{"compound": "wurtzite GaN", "space_group": "P63mc", "system": "Fe on Ga's site next to a vacancy of N, charge 0, spin 2, about Cs symmetry, nucleus: Ga with 4 N at 1.95 Å, 3.22 Å from the atom with the most spin", "method": "r2SCAN on HSE06 geometries", "CQ(⁶⁹Ga) [MHz]": -3.40, "net unpaired spin inside the atomic Voronoi polyhedron [electrons]": 0.009}
{"compound": "beta-Ga2O3", "space_group": "C2/m", "system": "substitutional Cu on the Ga site (CuGa), charge +1, spin 3/2, on the Ga site with 6 O at a mean 2.00 Å, about Cs symmetry, nucleus: Ga with 4 O at 1.81 to 1.93 Å, 3.48 Å from the atom with the most spin, mean of 2 alike", "method": "r2SCAN on HSE06 geometries", "CQ(⁶⁹Ga) [MHz]": 32.9, "net unpaired spin inside the atomic Voronoi polyhedron [electrons]": -0.004}